Task: estimate the HSE06+D3 result for C$_3$BrN (P2$_1$/m, monoclinic) (at 8 GPa).
Answer: calculated lowest direct bandgap 3.938 eV

Task: estimate the r2SCAN0 result for SnGeSTe (Pm, monoclinic) (+3% uniaxial strain along [010], other dimensions held).
Answer: calculated lowest direct bandgap 1.751 eV

Q: What does PBEsol+U give for BaTiTe$_3$ (barium titanium telluride) (P3m1, trigonal)?
A: The calculated lowest direct bandgap is 0.587 eV.

Q: What does rVV10 give for C$_{16}$H$_{10}$ZnN$_4$O$_2$ (P$\bar{1}$, triclinic) (at 4 GPa)?
A: The calculated lowest direct bandgap is 2.189 eV.

Task: estimate the sX-LDA result for BaSrHgPb intermetallic (F$\bar{4}$3m, cubic) (remark: doubtful: the gap is so narrow that the bands may be crossed or inverted).
Answer: calculated lowest direct bandgap 0.500 eV

Q: What does M06-2X give for Ag$_3$VO$_4$ (silver vanadium oxide) (I$\bar{4}$2m, tetragonal)?
A: The calculated lowest direct bandgap is 5.513 eV.

Q: What does HSEsol give for C4H2N2O4 (P21/c) (at 3 GPa)?
A: The calculated lowest direct bandgap is 3.627 eV.

Task: estimate the LDA (VWN) result for Pb$_2$AlTaO$_6$ (lead aluminum tantalum oxide) (P4/mmm, tetragonal).
Answer: calculated lowest direct bandgap 1.438 eV

Q: What does PBEsol give for CdSnO3 (R-3) (on the lattice of MgSnO3)?
A: The calculated lowest direct bandgap is 1.788 eV.
In experiments on unstrained CdSnO3 (ilmenite, R-3), the band gap is 3.07 eV.

Task: estimate the PBEsol result for InC$_4$O$_2$F$_2$ (P$\bar{1}$, triclinic).
Answer: calculated lowest direct bandgap 1.383 eV

Task: estimate the HSE06+D3 result for RuBi$_4$I$_2$ (ruthenium bismuth iodide) (I4/m, tetragonal).
Answer: calculated lowest direct bandgap 1.080 eV

Task: estimate the PBEsol result for BaAg$_2$HfTeS$_2$Se (P1, triclinic).
Answer: calculated lowest direct bandgap 1.682 eV

Task: estimate the r2SCAN+D3(BJ) result for C$_2$H$_8$BrN (C2/m, monoclinic).
Answer: calculated lowest direct bandgap 5.605 eV

Task: estimate the HSEsol result for MgHg$_3$S$_2$TeSe (Pm, monoclinic).
Answer: calculated lowest direct bandgap 0.333 eV

Q: What does revM11 give for Mg$_2$Cd$_2$S$_3$Te (R3m, rhombohedral)?
A: The calculated lowest direct bandgap is 6.522 eV.

Q: What does TPSSh give for PdTl$_2$Br$_4$Cl$_2$ (I4/mmm, tetragonal)?
A: The calculated lowest direct bandgap is 1.162 eV.

Q: What does GAM give for Bi$_2$GeO$_5$ (Cmc2$_1$, orthorhombic)?
A: The calculated lowest direct bandgap is 2.747 eV.
Measurements on Bi2GeO5 (orthorhombic, Cmc21) find an optical gap of 3.35 eV (powder, nanostructure, from absorption edge near 370 nm, nanosheet microflowers, UV-vis diffuse reflectance).

Q: What does M05-2X give for Rb2PbI4 (C2/m)?
A: The calculated lowest direct bandgap is 5.892 eV.

Task: estimate the r2SCAN result for HfPt2Se3Te3 (P31m).
Answer: calculated lowest direct bandgap 0.666 eV

Q: What does GW (G0W0 from PBEsol) give for Zn6STe5 (P3m1) (+3% biaxial strain in the (10-10) plane)?
A: The calculated lowest direct bandgap is 1.022 eV.

Task: estimate the rVV10 result for C3H6N8 (P-1) (at 4 GPa).
Answer: calculated lowest direct bandgap 3.737 eV

Task: estimate the TPSSh result for Bi$_2$Sb$_4$SeTe$_8$ (Cm, monoclinic) (+2.4% biaxial strain in the (001) plane).
Answer: calculated lowest direct bandgap 0.459 eV

Q: What does vdW-DF3-opt1 give for CsZnCoH6 (P312) (at 3 GPa)?
A: The calculated lowest direct bandgap is 1.814 eV.

Q: What does HSE06+D3 give for PoBiBr (P3m1, trigonal)?
A: The calculated lowest direct bandgap is 1.238 eV and the median optical excitation energy is 3.871 eV.

Q: What does HSE06 give for Lu$_3$O$_4$I (P4/mmm, tetragonal) (on the lattice of Lu3O4At)?
A: The calculated lowest direct bandgap is 2.747 eV.

Q: What does HSE06 give for CsRbNaAs (cesium rubidium sodium arsenide) (P6$_3$mc, hexagonal)?
A: The calculated lowest direct bandgap is 0.711 eV.

Q: What does PBE0@PBE give for ordered In$_{0.5}$Al$_{0.5}$N (P$\bar{4}$m2, tetragonal) (at 2 GPa)?
A: The calculated lowest direct bandgap is 2.897 eV.
As measured, In0.5Al0.5N (alloy, wurtzite, P63mc) has an optical gap of 2.56 eV (film, sputtered on sapphire, degenerate n-type 10^20-10^21 cm-3, Burstein-Moss shifted).

Q: What does HSE06 give for Pb$_6$CdSnS$_8$ (lead cadmium tin sulfide) (P2/m, monoclinic)?
A: The calculated lowest direct bandgap is 0.532 eV.

Q: What does HSE06 give for ZnPtF6 (P-31c)?
A: The calculated lowest direct bandgap is 4.353 eV.

Q: What does HSE06 give for rhombohedral BiFeO$_3$ (R3c, rhombohedral) (-1% biaxial strain in the (11-20) plane)?
A: The calculated lowest direct bandgap is 3.510 eV, the largest local spin magnetic moment μ$_{spin}$ is 4.061 μB, the energy difference ΔE with respect to the unstrained lattice is 1.397 meV/atom and the average in-plane stress (tensile positive) is -1.794 GPa.
Measurements on unstrained BiFeO3 (perovskite, R3c) find an ordered moment of 3.7 μB (for Fe, neutron diffraction).

Task: estimate the HSE06 result for In$_4$Ga$_3$AlAs$_8$ (indium gallium aluminum arsenide) (P$\bar{4}$m2, tetragonal) (+3% uniaxial strain along [110], other dimensions held).
Answer: calculated lowest direct bandgap 0.632 eV, energy difference ΔE with respect to the unstrained lattice 6.392 meV/atom and longitudinal stress in uniaxial tension (+) or compression (−) 2.705 GPa

Q: What does DD-r2SCANH give for Al3B3N3SbP2 (P31m) (+1.5% biaxial strain in the (0001) plane, other dimensions held)?
A: The calculated lowest direct bandgap is 1.368 eV and the median optical excitation energy is 6.494 eV.